DFT results

transition-state theory on ωB97M-V//r2SCAN+rVV10 predicts that SiH2Cl2 adsorbed on a-Al$_2$O$_3$ with a surface OH coverage of 7.2 per nm² (1.11 nm² supercell, gas pressure 10 Pa) (remark: not checked against measurements; includes a surface proton's move; one patch of a glass that a learned potential made; the slab has a lower form) has a log10 of the equilibrium fractional coverage by the intact molecule at 250 °C, ignoring reactions of -3.5.

transition-state theory on r2SCAN+rVV10 gives (1,3-cyclohexadiene)(p-cymene)ruthenium adsorbed on a full inhibitor layer of bis(dimethylamino)dimethylsilane (bound by SiMe2(NMe2)2 + H* → SiC4H12N* + C2H7N; 2.1 per nm²), less one molecule per cell, on a-SiO$_2$ with a surface OH coverage of 4.1 per nm² (1.45 nm² supercell, gas pressure 10 Pa) (remark: not checked against measurements; one patch of a glass that a learned potential made; the reference layer relaxed to a lower form; the slab has a lower form; with estimated vibrations) a log10 of the equilibrium fractional coverage by the intact molecule at 250 °C, ignoring reactions of -6.8.

transition-state theory on rev-vdW-DF2//r2SCAN+rVV10 predicts that H2 adsorbed on a full inhibitor layer of butanethiol (bound by BuSH → C4H9* + S* + ½ H2; 2.7 per nm²) on clean W(110) surface (1.48 nm² supercell, gas pressure 10 Pa) (remark: r2SCAN+rVV10 missed its lab check on layers' densities and losses) has a log10 of the equilibrium fractional coverage by the intact molecule at 250 °C, ignoring reactions of -7.0.

transition-state theory on rev-vdW-DF2//r2SCAN+rVV10 predicts that bis(ethylcyclopentadienyl)ruthenium adsorbed on a full inhibitor layer of 1,2-ethanedithiol (bound by ethanedithiol → C2H5S2* + ½ H2; 3.2 per nm²), less one molecule per cell, on bare Ru(0001) (1.57 nm² cell, gas at 10 Pa) (remark: not checked against measurements; with estimated vibrations) has a log10 of the equilibrium fractional coverage by the intact molecule at 250 °C, ignoring reactions of -4.9.

transition-state theory on r2SCAN+rVV10 gives SiH2I2 adsorbed on a full inhibitor layer of aniline (bound by aniline → C6H6N* + ½ H2; 5.4 per nm²) on clean Cu(111) surface (1.48 nm² supercell, gas pressure 10 Pa) (remark: not checked against measurements; with estimated vibrations) a log10 of the equilibrium fractional coverage by the intact molecule at 400 °C, ignoring reactions of -11.7.

transition-state theory on rev-vdW-DF2//r2SCAN+rVV10 predicts that MoO2Cl2 adsorbed on a full inhibitor layer of benzenethiol (bound by PhSH + NH2* → C6H5S* + NH3; 3.4 per nm²) on amorphous Si$_3$N$_4$ with 4.3×10¹⁴ cm⁻² NH$_2$ and 4.3×10¹⁴ cm⁻² NH (1.16 nm² supercell, gas pressure 10 Pa) (remark: not checked against measurements; one patch of a glass that a learned potential made; the slab has a lower form; with estimated vibrations) has a log10 of the equilibrium fractional coverage by the intact molecule at 400 °C, ignoring reactions of -10.4.

transition-state theory on r2SCAN+rVV10 predicts that tetrakis(dimethylamido)molybdenum adsorbed on H-capped silicon (100)-(2×1) surface, one H on each atom of the dimers (1.18 nm² supercell, gas pressure 10 Pa) (remark: not checked against measurements; an electron probably moves on adsorption) has a log10 of the equilibrium fractional coverage by the intact molecule at 250 °C, ignoring reactions of -8.3.

transition-state theory on r2SCAN+rVV10 predicts that HfCl4 adsorbed on a full inhibitor layer of bis(dimethylamino)dimethylsilane (bound by SiMe2(NMe2)2 → SiC4H12N* + C2H6N*; 1.1 per nm²), less one molecule per cell, on clean TiN(100) (1.78 nm² supercell, gas pressure 10 Pa) (remark: not checked against measurements; with estimated vibrations) has a log10 of the equilibrium fractional coverage by the intact molecule at 250 °C, ignoring reactions of 0.0.

transition-state theory on rev-vdW-DF2//r2SCAN+rVV10 predicts that dichlorobis(cyclopentadienyl)hafnium adsorbed on a full inhibitor layer of bis(dimethylamino)dimethylsilane (bound by SiMe2(NMe2)2 + H* → SiC4H12N* + C2H7N; 1.7 per nm²) on a-HfO$_2$ with a surface OH coverage of 6.7 per nm² (1.19 nm² supercell, gas pressure 10 Pa) (remark: not checked against measurements; one patch of a glass that a learned potential made; with estimated vibrations) has a log10 of the equilibrium fractional coverage by the intact molecule at 250 °C, ignoring reactions of -8.8.

transition-state theory on rev-vdW-DF2//r2SCAN+rVV10 gives H2O adsorbed on a full inhibitor layer of butanal (bound by butanal + H* → C4H9O*; 3.0 per nm²) on hydroxylated monoclinic ZrO$_2$($\bar{1}$11) facet bearing 4.5 bridging OH groups per square nanometer (1.33 nm² supercell, gas pressure 10 Pa) (remark: r2SCAN+rVV10 missed its lab check on layers' densities and losses) a log10 of the equilibrium fractional coverage by the intact molecule at 250 °C, ignoring reactions of -1.8.